formula & system & theory & remark & isotropic hyperfine coupling constant of ¹⁰⁷Ag [MHz] & (A$_∥$ − A$_{iso}$)/2 for ¹⁰⁷Ag [MHz] \\
\hline
Ge & silver substitutional (AgGe), at the measured lattice, charge -2, spin 1/2, about Cs symmetry, nucleus: Ag with 4 Ge at 2.43 to 2.48 Å, part of the defect, 2.48 Å from the atom with the most spin & DD-PBE0 on HSE06 geometries & transition-metal guests' couplings missed their lab check; probably depends on the cell's size; sensitive to the k-mesh; rough, as it's sensitive to the k-mesh; the orbital term is left out, and may be large & 6.68 & -11.5 \\